Formula  Space group  Case  Theory  Result
CoNiGe2Si2  #166  -  rev-vdW-DF2  density of states within about 0.2 eV of the Fermi level 0.234 states/eV per atom
ScCdAu4  #216  -  mBEEF  density of states within about 0.2 eV of the Fermi level 0.543 states/eV per atom
AlVCl6  R-3  -  PET-OMat-S (machine-learned potential)  volume 21.5 Å³/atom
W2MoSnC4  #156  -  PET-OMat-S (machine-learned potential)  volume 13.6 Å³/atom
BaMg2In2  #139  -  MN15-L  density of states within about 0.2 eV of the Fermi level 0.537 states/eV per atom
RhCu2Al3  #164  -  DFT-r2SCAN  lattice constant a 4.185 Å; lattice constant c 5.159 Å; density 6.599 g/cm³; mean distance to the nearest neighbour 2.550 Å
Pd3FeZn2  P4/mmm  on the lattice of Pd3FeCu2  DFT-r2SCAN  lowest optical phonon at the zone centre (negative if imaginary) 103.7 cm⁻¹
HfZrGe2O8  #8  at 15 GPa  DFT-PBEsol  volume 11.4 Å³/atom